Calculated properties

HSE predicts that a threefold-coordinated Si with two C and one O neighbours near the SiO2/3C-SiC(001) interface (0.7 Å into the 3C-SiC from interface 1) (remark: one site in one model; this method failed its lab check) has a Hubbard U of the defect level, U_eff, with q = 0 as the middle charge state of 1.44 eV.